DFT results

* tetragonal Li<sub>4</sub>IrO<sub>4</sub>(101) surface (I4/m), slab thickness = 9.8 Å: HSE06 (remark: not the ground state; doubtful: two programs disagree under PBEsol) maximum local spin moment 1.540 Bohr magnetons
* VIr3 (Pm-3m), (311) surface, 6.9 Å film: LDA work function Φ 4.79 eV
* triclinic BaMg<sub>3</sub>Ga<sub>2</sub> (P-1), neutral barium-site vacancy (VBa), 36-atom simulation cell: SCAN+rVV10 DOS near E<sub>F</sub> (about ±0.4 eV) 0.491 states/eV per atom
* zinc-blende beryllium monoxide(110) surface, slab thickness = 13.4 Å: HSE06 calculated minimum direct energy gap 7.421 eV [experimental value: bulk BeO (P63mc): band gap = 10.6 eV]